formula; symmetry; theory; crystal density [g/cc]; energy above the convex hull of competing phases [meV atom⁻¹]; cohesive energy of the solid [eV per atom]
SnGe8; P-3; r²SCAN+rVV10; 5.42; 19; 3.98